First-principles data

Within r2SCAN, a Ga atom (bonded to 4 O; 3.31 Å from the defect) at an O vacancy with one H 2.9 Å away (charge -1; as H on metal; the missing O was bonded to 3 Ga; the metals nearest to the vacant site are Ga at 1.6 Å, Ga at 1.6 Å, Ga at 2.1 Å, Ga at 3.4 Å and Ga at 3.4 Å) in amorphous Ga-Zn-O with Ga:Zn = 5:1 (remark: not checked against measurements; a learned potential made the glass; metals trap two of the electrons; without the cell's charged background, about 0.2 eV higher per unit of positive charge; with the core hole its sign may differ) is found to have a Ga 1s binding energy shift without final-state effects, relative to the Ga average in the defect-free film of -0.21 eV and a ΔEB(Ga 1s, initial state) with respect to the same site in the defect-free cell of 0.06 eV.

Within r2SCAN, a Ga atom (neighbours O at 1.82, 1.86 and 1.91 Å; H at 1.61 Å; nearest metal Ga at 3.06 Å; 1.61 Å from the defect) at an O vacancy with one H 3.6 Å away (charge -1; as H on metal; the missing O was bonded to 2 Ga and 1 Zn; the metals nearest to the vacant site are Ga at 1.5 Å, Ga at 1.6 Å, Zn at 2.1 Å, Ga at 3.2 Å and Ga at 3.2 Å) in amorphous Ga-Zn-O with Ga:Zn = 2:1 (remark: not checked against measurements; a learned potential made the glass; metals trap two of the electrons; includes a lasting rearrangement of the glass; without the cell's charged background, about 0.2 eV higher per unit of positive charge; with the core hole its sign may differ) is found to have a Ga 1s binding energy shift without final-state effects, relative to the Ga average in the defect-free film of 0.36 eV and a ΔEB(Ga 1s, initial state) with respect to the same site in the defect-free cell of 0.24 eV.

A Ga atom (with a share of the trapped electrons; neighbours O at 1.87, 1.89 and 1.96 Å; nearest metal Ga at 2.49 Å; 1.41 Å from the defect) at an O vacancy (charge 0; the missing O was bonded to 2 Ga; nearest metals Ga at 1.4 Å, Ga at 1.6 Å, Ga at 2.7 Å, Ga at 3.6 Å and Ga at 3.6 Å) in Ga₂O₃ in the amorphous phase was studied in r2SCAN (remark: not checked against measurements; a learned potential made the glass; with the core hole its sign may differ), where its Ga 1s binding energy shift without final-state effects, relative to the Ga average in the defect-free film equals 0.29 eV and its ΔEB(Ga 1s, initial state) with respect to the same site in the defect-free cell equals 0.42 eV.

A Ga atom (bonded to 4 O; 3.37 Å from the defect) at interstitial H (charge +1; as a hydroxyl; nearest metals Ga at 2.6 Å, Zn at 2.6 Å, In at 2.7 Å, In at 2.7 Å and In at 2.7 Å) in amorphous In-Ga-Zn oxide (In:Ga:Zn = 2:3:1) was studied in r2SCAN (remark: not checked against measurements; a learned potential made the glass; the structure isn't a minimum in HSE06; includes a lasting rearrangement of the glass; without the cell's charged background, about 0.2 eV higher per unit of positive charge; with the core hole its sign may differ), where its Ga 1s binding energy shift without final-state effects, relative to the Ga average in the defect-free film equals -0.13 eV and its ΔEB(Ga 1s, initial state) with respect to the same site in the defect-free cell equals -0.27 eV.

Within r2SCAN, a Ga atom (bonded to 4 O; 3.18 Å from the defect) at interstitial H (charge +1; as a hydroxyl; nearest metals Ga at 2.4 Å, Zn at 2.6 Å, In at 2.7 Å, Ga at 3.2 Å and Zn at 3.3 Å) in amorphous InGaZnO₄ with a low mass density of 4.75 g cm⁻³ (remark: not checked against measurements; a learned potential made the glass; includes a lasting rearrangement of the glass; without the cell's charged background, about 0.2 eV higher per unit of positive charge; with the core hole its sign may differ) is found to have a Ga 1s binding energy shift without final-state effects, relative to the Ga average in the defect-free film of 0.02 eV and a ΔEB(Ga 1s, initial state) with respect to the same site in the defect-free cell of 0.37 eV.

A Ga atom (bonded to 6 O; 2.95 Å from the defect) at interstitial H (charge -1; as H on metal; nearest metals Ga at 1.6 Å, Zn at 2.1 Å, Ga at 2.9 Å, Zn at 3.0 Å and Zn at 3.3 Å) in amorphous Ga-Zn-O with Ga:Zn = 1:1 was studied in r2SCAN (remark: not checked against measurements; a learned potential made the glass; usually not the lowest form at this charge; without the cell's charged background, about 0.2 eV higher per unit of positive charge; with the core hole its sign may differ), where its Ga 1s binding energy shift without final-state effects, relative to the Ga average in the defect-free film equals -0.08 eV and its ΔEB(Ga 1s, initial state) with respect to the same site in the defect-free cell equals -0.13 eV.

A Ga atom (bonded to 4 O; 3.91 Å from the defect) at interstitial H (charge +1; as a hydroxyl; nearest metals Ga at 2.4 Å, Zn at 2.6 Å, Zn at 2.6 Å, Ga at 2.8 Å and Zn at 3.1 Å) in amorphous mixed oxide of indium, gallium and zinc in the atomic proportions 1:3:6 was studied in r2SCAN (remark: not checked against measurements; a learned potential made the glass; without the cell's charged background, about 0.2 eV higher per unit of positive charge; with the core hole its sign may differ), where its Ga 1s binding energy shift without final-state effects, relative to the Ga average in the defect-free film equals 0.36 eV and its ΔEB(Ga 1s, initial state) with respect to the same site in the defect-free cell equals 0.10 eV.